4H-carborundum (space group No. 186), defect pair of silicon-site titanium and a fluorine interstitial defect (Ti_Si–Fᵢ), 4H polytype, charge -1, on the Si site with 4 C at 1.89 to 1.90 Å, atom: C with 3 Si at 1.83 to 1.89 Å, 1 Ti at 2.06 Å and 1 F at 2.33 Å, 2.1 Å from the defect / DFT (r2SCAN) / QTAIM atomic charge of C in the ground state -2.46 e / change in C Bader charge relative to the perfect crystal 0.27 e
bare, distorted (100) surface of cubic TaN, C atom (in C12H30N4W; bonded to N and 3 C; one of 2 alike) of reacted W(NtBu)2(NMe2)2 (split into C10H24N3W (on N and Ta) and C2H6N (on Ta)), coverage 0.65 per nm² / r²SCAN on r²SCAN+rVV10 geometries (remark: the thin slab distorts; the surface is metastable, as it has a lower form; other products may be lower) / atoms-in-molecules (AIM) charge on C in the ground state 0.42 e / peak-to-peak variation of the initial-state carbon 1s shift among like atoms 0.06 eV
clean (110) surface of tungsten, C atom (bonded to 3 H and Si; one of 3 alike) of intact adsorbed trimethyl(pyrrolidino)silane, coverage 0.88 per nm² / r²SCAN on r²SCAN+rVV10 geometries / atoms-in-molecules (AIM) charge on C in the ground state -0.80 e / final-state partial charge on C from Bader analysis, including the charge of the core hole -1.45 e / screening electrons gained by the adsorbate with the core hole (Bader count, which overstates charge transfer) 0.38 / peak-to-peak variation of the initial-state carbon 1s shift among like atoms 0.11 eV
clean TiN(100) surface, C atom (bonded to H, 2 C and Mg; one of 6 alike) of intact adsorbed MgCp2, coverage 0.86 per nm² / r²SCAN on r²SCAN+rVV10 geometries (remark: partly dissociated, with a bond stretched by over 18%) / atoms-in-molecules (AIM) charge on C in the ground state -0.17 e / peak-to-peak variation of the initial-state carbon 1s shift among like atoms 0.14 eV
(0001)-oriented β-Si₃N₄ with surface concentrations of 6.0 × 10¹⁴ NH₂/cm² and 6.0 × 10¹⁴ NH/cm², C atom (in a molecule with no bond to the surface; bonded to 3 C and Hf; one of 2 alike) of intact adsorbed Hf(MeCp)2Me(OMe), coverage 0.67 per nm² / r²SCAN on r²SCAN+rVV10 geometries / atoms-in-molecules (AIM) charge on C in the ground state -0.14 e / final-state partial charge on C from Bader analysis, including the charge of the core hole -1.26 e / screening electrons gained by the adsorbate with the core hole (Bader count, which overstates charge transfer) 0.05
AlN(10-10) surface with every topmost Al capped by one NH₂ and every topmost N by one H, C atom (in C5H7O2, which has no bond to the surface; bonded to H and 2 C) of reacted acetylacetone (enol) (split into C5H7O2 (with no bond to the surface) and H (on N)), coverage 1.08 per nm² / r²SCAN on r²SCAN+rVV10 geometries (remark: other products may be lower) / atoms-in-molecules (AIM) charge on C in the ground state 0.04 e / final-state partial charge on C from Bader analysis, including the charge of the core hole -1.24 e / screening electrons gained by the adsorbate with the core hole (Bader count, which overstates charge transfer) 0.10
bare wurtzite ZnO(10-10), C atom (in C2H6N; bonded to 3 H and N; one of 2 alike) of the adsorbed product of the step Sn(NMe2)4 → Sn(NMe2)3* + NMe2*, coverage 0.75 per nm² / r²SCAN on r²SCAN+rVV10 geometries (remark: the product may have lower forms) / atoms-in-molecules (AIM) charge on C in the ground state 0.30 e / final-state partial charge on C from Bader analysis, including the charge of the core hole -0.77 e / screening electrons gained by the adsorbate with the core hole (Bader count, which overstates charge transfer) 0.21
clean (111) surface of iridium, C atom (bonded to 2 H and 2 C; one of 5 alike) of intact adsorbed (1,5-cyclooctadiene)(ethylcyclopentadienyl)iridium, coverage 0.63 per nm² / r²SCAN on r²SCAN+rVV10 geometries (remark: partly dissociated, with a bond stretched by over 18%) / atoms-in-molecules (AIM) charge on C in the ground state 0.02 e / final-state partial charge on C from Bader analysis, including the charge of the core hole -1.07 e / screening electrons gained by the adsorbate with the core hole (Bader count, which overstates charge transfer) 0.64 / peak-to-peak variation of the initial-state carbon 1s shift among like atoms 0.26 eV